Calculated properties

- rock-salt ZrN, uniaxially strained by +1% along [001]: PET-MAD-S 1.6 (machine-learned potential) E(ε) − E(0) 1.585 meV per atom, uniaxial stress (+ tensile, − compressive) 4.193 GPa
- Ru7Co (P4/mmm), +1.6% uniaxial strain along [001]: SevenNet-l3i5 (machine-learned potential) E(ε) − E(0) 1.604 meV per atom, uniaxial stress (+ tensile, − compressive) 2.447 GPa
- Zn$_{3}$Mn (P4/mmm), biaxially strained by +0.8% in the (001) plane: PET-OMat-S (machine-learned potential) (remark: doubtful) E(ε) − E(0) 0.911 meV per atom, mean in-plane stress (negative in compression) 1.338 GPa
- W$_{2}$ZrHfP$_{4}$ (Pmm2), under biaxial strain of -2.25% in the (010) plane, other dimensions fixed: DFT (PBE) E(ε) − E(0) 23.15 meV per atom, mean in-plane stress (negative in compression) -10.50 GPa
- TaNbC2 (P-6m2), -2.4% biaxial strain in the (0001) plane: PET-OMat-S (machine-learned potential) E(ε) − E(0) 24.44 meV per atom, mean in-plane stress (negative in compression) -14.36 GPa
- NiCoTe$_{2}$ (P-3m1), +2% [0001] uniaxial strain, lateral dimensions fixed: SevenNet-l3i5 (machine-learned potential) E(ε) − E(0) 3.917 meV per atom, uniaxial stress (+ tensile, − compressive) 3.379 GPa
- Al2PAs (R3m), +2.4% biaxial strain in the (0001) plane, other dimensions held: GFN1-xTB (tight binding) E(ε) − E(0) 12.03 meV per atom, mean in-plane stress (negative in compression) 3.512 GPa
- Sn$_{2}$LaKO$_{6}$ (P4/mmm), biaxially strained by +0.8% in the (001) plane: r2SCAN meta-GGA E(ε) − E(0) 1.518 meV per atom, mean in-plane stress (negative in compression) 2.617 GPa
- SnGe$_{2}$O$_{6}$ (C2), biaxially strained by +1.2% in the (001) plane: PET-OMat-S (machine-learned potential) E(ε) − E(0) 0.738 meV per atom, mean in-plane stress (negative in compression) 0.611 GPa
- HfCl$_{4}$ (P2/c), under biaxial strain of +1.5% in the (001) plane, other dimensions fixed: PBE+D3(BJ) E(ε) − E(0) 0.303 meV per atom, mean in-plane stress (negative in compression) 0.308 GPa
- GaInSb$_{2}$ (P3m1), uniaxially strained by -1% along [11-20]: PET-OMAD-S (machine-learned potential) E(ε) − E(0) 0.544 meV per atom, uniaxial stress (+ tensile, − compressive) -0.565 GPa
- 2H-SnS$_{2}$ (P-3m1), biaxially strained by +0.8% in the (0001) plane: PET-OMAD-S+D3(BJ) (machine-learned potential) E(ε) − E(0) 1.183 meV per atom, mean in-plane stress (negative in compression) 1.113 GPa
- SiC$_{4}$ (R3m), biaxially strained by -2% in the (0001) plane: MACE-MPA-0 (machine-learned potential) E(ε) − E(0) 13.06 meV per atom, mean in-plane stress (negative in compression) -13.83 GPa
- Sn$_{4}$Se$_{3}$STe$_{4}$, 2D sheet, in-plane ε$_{xx}$ = ε$_{yy}$ = +2%: PET-MAD-S 1.6 (machine-learned potential) E(ε) − E(0) 7.463 meV per atom, avg. in-plane σ$_{2D}$ (tension > 0) 1.278 N/m
- NiPt$_{3}$Si$_{4}$ (Pmc2$_{1}$), under biaxial strain of +1.5% in the (001) plane, other dimensions fixed: DFT (PBE) (remark: doubtful) E(ε) − E(0) 7.545 meV per atom
- Mg3SbBi (P3m1), +0.8% biaxial strain in the (0001) plane: MACE-MPA-0 (machine-learned potential) E(ε) − E(0) 0.772 meV per atom, mean in-plane stress (negative in compression) 0.545 GPa